DFT results

Formula	Space group	System	Theory	Remark	Result
I + Hf system (two neutral atoms in free space)	-	lowest-energy state found, separate α and β spatial orbitals	scalar-relativistic ωB97M-V	unlike r2SCAN's	net number of unpaired spins (0.4 Å apart) 3; net number of unpaired spins (1.6 Å apart) 1
a-InGaZnO<sub>4</sub> obtained at a quenching rate of 270 K ps⁻¹	-	H atom (neighbours Zn at 1.71 Å (which has 3 O), Zn at 1.85 Å (4 O); nearest O at 2.50 and 2.57 Å) with the most spin in its sphere at interstitial H (charge 0; as H on metal; nearest metals Zn at 1.7 Å, Zn at 1.9 Å, In at 2.7 Å, Ga at 2.9 Å and Ga at 3.1 Å)	r2SCAN meta-GGA	a learned potential made the glass; the structure isn't a minimum in HSE06; this form is never the stable one in HSE06	isotropic ¹H hyperfine coupling 633 MHz; principal ¹H hyperfine value (smallest in size) 631 MHz; principal ¹H hyperfine value (middle in size) 633 MHz; principal ¹H hyperfine value (largest in size) 637 MHz
HfO<sub>2</sub>(100) thin-film capacitor (tetragonal P42/nmc polymorph) with Ti-terminated TiN(111) electrodes at zero bias (short circuit)	-	8 cation planes thick, clamped to the polar phase's lattice, pseudocubic indices, fourfold axis in the plane along the polar phase's long axis, rock-salt TiN strained to fit the film, abrupt single-domain model	r²SCAN+rVV10	not checked against measurements	lower principal strain of the electrode to fit the film (positive if tensile) 0.7 %; higher principal strain of the electrode to fit the film (positive if tensile) 1.0 %
reactant complex of the gas-phase oxidative addition Rh(acac)(cod) + HCl → RhH(acac)(cod)Cl	-	singlet; acac: acetylacetonate, cod: 1,5-cyclooctadiene	PBE0-D3(BJ)//ωB97X-D3(BJ)	not checked against measurements	enthalpy at 298 K relative to the separated reactants -33.5 kJ/mol
zinc-blende GeSi	-	As at an interstitial site (As<sub>i</sub>), chemical potentials referenced to the elemental phases	r²SCAN with HSE06 band edges	a lower state may be missing; not checked against measurements	formation energy with Fermi level in mid gap 4.00 eV; most stable charge with Fermi level in mid gap 0.00 e
IrAl<sub>3</sub>	P6<sub>3</sub>/mmc	substitutional C (C_Al) in the off-centre configuration, Al 2b site	r²SCAN + defect scattering theory	not checked against measurements; the lattice has imaginary phonons in one or more functionals; a host atom left its site as it relaxed; may depend on the cell's size	residual resistivity in the dilute limit (averaged over directions) 60.3 μΩ cm per at.%; residual resistivity in the dilute limit (along a) 59.0 μΩ cm per at.%; residual resistivity in the dilute limit (along c) 63.0 μΩ cm per at.%
amorphous gallium-zinc oxide (2:1 Ga:Zn)	-	Ga atom (bonded to 4 O; 3.96 Å from the defect) at interstitial H (charge +1; as a hydroxyl; nearest metals Ga at 2.4 Å, Zn at 2.5 Å, Ga at 2.7 Å, Ga at 2.8 Å and Zn at 2.8 Å)	LAK on r²SCAN geometries	such values missed their lab check; a learned potential made the glass	quadrupole coupling C_Q of ⁷¹Ga -8.4 MHz
AlLa<sub>3</sub>	Pm-3m	-	PBEsol + Boltzmann transport with electron-phonon scattering	the same calculation in r2SCAN missed its lab check; the lattice has imaginary phonons at 295 K in one or more functionals; the mean free path is too short for Boltzmann transport to be reliable; the phonons aren't converged	phonon-limited resistivity at 295 K 98.5 μΩ cm; electron mean free path at 295 K, as ρλ over the phonon-limited resistivity 1.11 nm